formula & space group & functional & formation energy [eV/atom] \\
\hline
Cs$_{2}$WO$_{4}$ & Pnma, orthorhombic & HSEsol & -2.22 \\
FeRh2O6 & P42/mnm & r2SCAN & -1.08 \\
CsBaBr$_{2}$Cl & Pnma, orthorhombic & PBE & -2.18 \\
LuScNi2P2 & P-3m1 & r2SCAN & -1.27 \\